Calculated properties

We ran PBEsol ΔSCF on r2SCAN+rVV10 geometries on a surface Ge atom (bonded to 2 Si and Ge; level with the surface's top heavy atom; one of 2 alike) of Si₀.₅Ge₀.₅(100)-p(2×2) (clean, asymmetric-dimer model) (remark: one random arrangement of the alloy; a 3p hole stands in for the 3d one) and found that its Ge 3d5/2 photoelectron peak position on a vacuum-referenced binding-energy scale calibrated with one experimental line is 33.45 eV and its binding energy offset of the germanium 3d5/2 photoemission peak from the substrate's own peak is -0.47 eV.
We ran r2SCAN ΔSCF on r2SCAN+rVV10 geometries on a surface Ge atom (bonded to 3 Ge, and to C of the adsorbate; 0.4 Å below the adsorbate-free surface's top heavy atom) beside reacted AlMe3 (split into C2H6Al (on Ge) and CH3 (on Ge)) on clean Ge(100)-p(2×2) with buckled dimers (coverage = 0.78/nm2) (remark: its lab check passed, but had no case like this; a 3p hole stands in for the 3d one; other products may be lower) and found that its Ge 3d5/2 core-electron binding energy (CEBE) from the adsorbate-free substrate's vacuum level on a scale anchored to one measured line is 33.75 eV, its binding energy offset of the germanium 3d5/2 photoemission peak from the substrate's own peak is -0.05 eV, its initial-state Ge 3d5/2 chemical shift referenced to the substrate signal is -0.20 eV and its final-state (screening) contribution to the Ge 3d5/2 binding energy shift from the substrate line is 0.15 eV.
We ran RPBE ΔSCF on r2SCAN+rVV10 geometries on a Ge atom (bonded to 2 H, and to 3 Cu of the surface) of intact adsorbed GeH2 on clean Cu(111) (coverage = 1.14/nm2) (remark: its lab check passed, but had no case like this; a 3p hole stands in for the 3d one; at best metastable, as a reacted form is lower) and found that its Ge 3d5/2 core-level binding energy relative to EF (calibrated against one experimental peak) is 28.71 eV.